According to GGA-PBEsol, Be2Si2PSb3 (C2) (on the lattice of Be2Si2PAs3) (remark: doubtful: the gap is so narrow that the bands may be crossed or inverted) has a calculated E_g (direct) of 0.396 eV.